When hexagonal Ca3YCuSi7 (P-6m2) (spin-orbit: if heavy) is calculated with anisotropic Eliashberg theory in r2SCAN, the anisotropic Migdal–Eliashberg critical temperature Tc (r²SCAN, SOC-corrected where applicable) is 5.3 K.
We ran anisotropic Eliashberg theory in r2SCAN on tetragonal Li3MgPd2H12 (P-4m2) (spin-orbit: if heavy) and found that its anisotropic Migdal–Eliashberg critical temperature Tc (r²SCAN, SOC-corrected where applicable) is 25.3 K.
When rhombohedral Mg2BC (R3m) (spin-orbit: if heavy) is calculated with anisotropic Eliashberg theory in r2SCAN, the anisotropic Migdal–Eliashberg critical temperature Tc (r²SCAN, SOC-corrected where applicable) is 6.6 K.
We ran anisotropic Eliashberg theory in r2SCAN on ScBeB2 (P-3m1) (spin-orbit: if heavy) and found that its anisotropic Migdal–Eliashberg critical temperature Tc (r²SCAN, SOC-corrected where applicable) is 4.6 K.
When KMgB4 (P6/mmm) (spin-orbit: if heavy) is calculated with anisotropic Eliashberg theory in r2SCAN, the anisotropic Migdal–Eliashberg critical temperature Tc (r²SCAN, SOC-corrected where applicable) is 50.2 K.
We ran anisotropic Eliashberg theory in r2SCAN on LiMg2Nb3B12 (P6/mmm) (spin-orbit: if heavy) and found that its anisotropic Migdal–Eliashberg critical temperature Tc (r²SCAN, SOC-corrected where applicable) is 0.3 K.
We ran anisotropic Eliashberg theory in r2SCAN on orthorhombic TiGe (Cmcm) (spin-orbit: if heavy) and found that its anisotropic Migdal–Eliashberg critical temperature Tc (r²SCAN, SOC-corrected where applicable) is 0.0 K.
When Al2B5 (C2/m) is calculated with anisotropic Eliashberg theory in r2SCAN, the anisotropic Migdal–Eliashberg critical temperature Tc (r²SCAN, SOC-corrected where applicable) is 1.2 K.
We ran anisotropic Eliashberg theory in r2SCAN on V2C (P-3m1) and found that its anisotropic Migdal–Eliashberg critical temperature Tc (r²SCAN, SOC-corrected where applicable) is 0.0 K.
We ran anisotropic Eliashberg theory in r2SCAN on LaY2Mg (R-3m) (spin-orbit: if heavy) and found that its anisotropic Migdal–Eliashberg critical temperature Tc (r²SCAN, SOC-corrected where applicable) is 2.6 K.
When δ′-Ti2N is calculated with anisotropic Eliashberg theory in r2SCAN, the anisotropic Migdal–Eliashberg critical temperature Tc (r²SCAN, SOC-corrected where applicable) is 0.1 K.
When trigonal TiNb3V7Mo (P3m1) is calculated with anisotropic Eliashberg theory in r2SCAN, the anisotropic Migdal–Eliashberg critical temperature Tc (r²SCAN, SOC-corrected where applicable) is 0.6 K.
When orthorhombic Pd6PH2 (Pmma) (spin-orbit: if heavy) is calculated with anisotropic Eliashberg theory in r2SCAN, the anisotropic Migdal–Eliashberg critical temperature Tc (r²SCAN, SOC-corrected where applicable) is 11.0 K.
When Mg2ZrN2 (P-3m1) is calculated with anisotropic Eliashberg theory in r2SCAN, the anisotropic Migdal–Eliashberg critical temperature Tc (r²SCAN, SOC-corrected where applicable) is 0.3 K.
When orthorhombic TiV2C3 (Immm) (spin-orbit: if heavy) is calculated with anisotropic Eliashberg theory in r2SCAN, the anisotropic Migdal–Eliashberg critical temperature Tc (r²SCAN, SOC-corrected where applicable) is 10.0 K.
We ran anisotropic Eliashberg theory in r2SCAN on orthorhombic Sr2AgO3 (Immm) (spin-orbit: if heavy) and found that its anisotropic Migdal–Eliashberg critical temperature Tc (r²SCAN, SOC-corrected where applicable) is 0.0 K.
When hexagonal Ti3N (P6322) (spin-orbit: if heavy) is calculated with anisotropic Eliashberg theory in r2SCAN, the anisotropic Migdal–Eliashberg critical temperature Tc (r²SCAN, SOC-corrected where applicable) is 0.0 K.
We ran anisotropic Eliashberg theory in r2SCAN on trigonal YZr3MoTc7 (P3m1) (spin-orbit: if heavy) and found that its anisotropic Migdal–Eliashberg critical temperature Tc (r²SCAN, SOC-corrected where applicable) is 14.8 K.
We ran anisotropic Eliashberg theory in r2SCAN on tetragonal CuBe4 (I4/m) (spin-orbit: if heavy) and found that its anisotropic Migdal–Eliashberg critical temperature Tc (r²SCAN, SOC-corrected where applicable) is 1.6 K.
When trigonal TiAl4C4 (P-3m1) (spin-orbit: if heavy) is calculated with anisotropic Eliashberg theory in r2SCAN, the anisotropic Migdal–Eliashberg critical temperature Tc (r²SCAN, SOC-corrected where applicable) is 1.4 K.
We ran anisotropic Eliashberg theory in r2SCAN on Nb4SiC3 (P63/mmc) (spin-orbit: if heavy) and found that its anisotropic Migdal–Eliashberg critical temperature Tc (r²SCAN, SOC-corrected where applicable) is 10.6 K.
We ran anisotropic Eliashberg theory in r2SCAN on hexagonal LaAg3Zn2 (P6/mmm) (spin-orbit: if heavy) and found that its anisotropic Migdal–Eliashberg critical temperature Tc (r²SCAN, SOC-corrected where applicable) is 0.9 K.
When orthorhombic Ba3Zn2Ga4 (Cmmm) (spin-orbit: if heavy) is calculated with anisotropic Eliashberg theory in r2SCAN, the anisotropic Migdal–Eliashberg critical temperature Tc (r²SCAN, SOC-corrected where applicable) is 2.3 K.
We ran anisotropic Eliashberg theory in r2SCAN on LiPdH (P4/mmm) and found that its anisotropic Migdal–Eliashberg critical temperature Tc (r²SCAN, SOC-corrected where applicable) is 12.2 K.